DFT results

[r2SCAN+U] W2Y2O7 (C2/m): highest phonon frequency ω_max = 790 cm-1, ⟨ωph⟩ = 341 cm-1, Debye temperature from the first moment of the phonon density of states = 654 K, largest frequency gap in the phonon band structure = 21 cm-1, zero-point energy (ZPE) = 63.4 meV atom⁻¹, specific heat cv at 298 K = 0.325 J/g·K
[r2SCAN with spin–orbit coupling] In2Te5(I), mobile holes (h⁺) (remark: The undoped crystal's own electrons and holes change the coefficient by 10 μV/K or more up to 10¹⁸ per cm³ at 900 K, and the second set's often at heavier doping and lower temperature too. Those values hang on the gap, and on giving electrons and holes the same relaxation time. r2SCAN usually makes a gap too narrow. HSE06 gives these bands a gap of 1.22 eV): S at carrier concentration 1e+18 cm⁻³ and T = 300 K = 574 uV/K, S at carrier concentration 1e+19 cm⁻³ and T = 300 K = 377 uV/K, S at carrier concentration 1e+20 cm⁻³ and T = 300 K = 192 uV/K, S at carrier concentration 1e+21 cm⁻³ and T = 300 K = 45 uV/K
[r2SCAN+U] V2GaO5 (C2/c), 300 K: 50% thermal conductivity accumulation frequency at 100 nm grain size = 106 cm-1, 90% thermal conductivity accumulation frequency at 100 nm grain size = 285 cm-1
[r2SCAN meta-GGA] CaAl2O(BO3)2 (R-3c), at 300 K: lattice thermal conductivity κL = 4.5 W/m·K, isotope-pure lattice thermal conductivity (LTC) = 4.5 W/m·K, lattice thermal conductivity κL for 100 nm grains = 3.6 W/m·K, lattice thermal diffusivity = 2.3 mm²/s, CV/V = 1.94 MJ/(m³ K), heat-capacity-weighted anharmonic linewidth (% of frequency) = 2.3
[r2SCAN meta-GGA] PtAsP (P213): powder SHG coefficient = 20.8 pm/V, largest nonlinear optical coefficient d with fundamental and second harmonic polarised in the same direction = 28.4 pm/V, optical index n = 4.448, Miller coefficient = 0.003 pm/V
[r2SCAN meta-GGA] Cu3PSe4 (Pmn21): phonon free energy Fph(50 K) = 30 meV atom⁻¹, phonon free energy Fph(100 K) = 25 meV atom⁻¹, phonon free energy Fph(200 K) = 4 meV atom⁻¹, phonon free energy Fph(298 K) = -28 meV atom⁻¹, phonon free energy Fph(600 K) = -169 meV atom⁻¹, phonon free energy Fph(1000 K) = -415 meV atom⁻¹
[r2SCAN meta-GGA] IrMgAgF6 (P-31c), 600 K: single-grain lattice thermal conductivity κl (a axis, 100 nm grain) = 1.3 W/m·K, intragrain lattice thermal conductivity along b for a grain size of 100 nm = 1.3 W/m·K, intragranular κ_lat along the c axis (grain size 100 nm) = 0.53 W/m·K
[HSE06 hybrid DFT] CaSnP2O8 (C2/m): optical permittivity ε_opt = 2.75, optical index n = 1.66, refractive index anisotropy (Δn) = 0.029, reflectance R (hν < Eg) = 0.061, αe = 13.3 Å³ per formula unit
[HSE06 with spin–orbit coupling] Hg2CdO6S (P-1), mobile holes (h⁺): maximum power factor divided by relaxation time at 300 K = 6.4 ×10¹⁰ W/(m K² s), maximum power factor divided by relaxation time at 600 K = 13 ×10¹⁰ W/(m K² s), maximum power factor divided by relaxation time at 900 K = 15 ×10¹⁰ W/(m K² s)
[r2SCAN meta-GGA] Mg4GeSi (R-3m): average vibrational frequency of the magnesium atoms = 219 cm-1, average vibrational frequency of the germanium atoms = 152 cm-1, average vibrational frequency of the silicon atoms = 254 cm-1
[r2SCAN meta-GGA] Sn2Mg6Si (Immm), 600 K: cubic anharmonic force as a percentage of the harmonic force at classical thermal displacements = 29, % of heat-carrying phonon scattering from 4ph processes = 9, wave-like tunneling share of κL in percent = 10
[r2SCAN meta-GGA] AlSc3O (Cmcm): relative increase in electrical resistivity with temperature at 300 K = 0.39 % per K, volume resistivity at 77 K = 4.1 μΩ-cm, 300 K resistivity of a 8 nm line along the most conductive of the three axes = 24 μΩ-cm, current-weighted carrier mean free path ℓ (300 K) = 4.4 nm, transport relaxation time τtr (Drude model, 300 K) = 12 fs, electronic heat conductivity λe at 300 K by the Wiedemann–Franz–Lorenz law = 19 W/m·K